First-principles data

PBEsol+D3(BJ) run on MgZnGa (space group #187), (11-20)-oriented surface, 10.8 Å film (remark: doubtful: it includes the strain energy of another functional's geometry) finished: surface energy = 1.38 J/m²
r²SCAN run on Y2Rh2Au (space group #127), (100)-oriented surface, 7.1 Å film finished: surface energy = 1.51 J/m²
HSE run on In2PBi (space group #122), (110)-oriented surface, 4.5 Å film (remark: doubtful: it includes the strain energy of another functional's geometry) finished: surface energy = 0.33 J/m²
r²SCAN run on Ba3SrPt3 (space group #148), (0001)-oriented surface, 12.0 Å film finished: surface energy = 0.40 J/m²
GGA-PBEsol run on AgNiO2 (space group C2/c), (001) surface, 7.4 Å film finished: surface energy = 0.63 J/m²
HSE run on Zr4AgZn (space group #123), (101)-oriented surface, 9.4 Å film (remark: doubtful: it includes the strain energy of another functional's geometry) finished: surface energy = 1.92 J/m²
SCAN run on RuAl2 (space group #70), (100)-oriented surface, 3.5 Å film (remark: doubtful: it includes the strain energy of another functional's geometry) finished: surface energy = 2.38 J/m²
PET-OMat-S (machine-learned potential) run on Cu2Al (space group I41/amd), (001) surface, 5.6 Å film finished: surface energy = 1.39 J/m²
PET-OMAD-S (machine-learned potential) run on Sr2AgAl (space group #11), (010)-oriented surface, 4.7 Å film finished: surface energy = 0.59 J/m²
LDA+SOC run on RuFeIr4 (space group #47), (110)-oriented surface, 4.4 Å film (remark: doubtful: it includes the strain energy of another functional's geometry) finished: surface energy = 2.74 J/m²
GGA-PBEsol run on KVCl6 (space group #216), (110)-oriented surface, 13.6 Å film finished: surface energy = 0.04 J/m²
SevenNet-l3i5 (machine-learned potential) run on BaAgF5 (space group #2), (100)-oriented surface, 8.3 Å film finished: surface energy = 0.33 J/m²